Calculated properties

C3A in I4/mmm, #139 by PBEsol => elastic constant C13 64.25 GPa, elastic constant C33 266.9 GPa, elastic constant C44 74.74 GPa, Poisson's ratio (Hill average) 0.278
WCo2Ni in I4/mmm by PBEsol => elastic constant C13 239.3 GPa, elastic constant C33 416.2 GPa, elastic constant C44 176.9 GPa, Poisson's ratio (Hill average) 0.301, longitudinal speed of sound in a polycrystal 6.007 km/s, transverse speed of sound in a polycrystal 3.202 km/s
Ti4CoAg in P4/mmm, #123 by PBEsol => elastic constant C13 113.6 GPa, elastic constant C33 180.8 GPa, elastic constant C44 81.42 GPa, largest spin moment on one atom 0.454 μB, Poisson's ratio (Hill average) 0.307, longitudinal speed of sound in a polycrystal 5.850 km/s
TaPd2Cu in I4/mmm, #139 by PBEsol => elastic constant C13 176.8 GPa, elastic constant C33 342.1 GPa, elastic constant C44 107.2 GPa, Poisson's ratio (Hill average) 0.340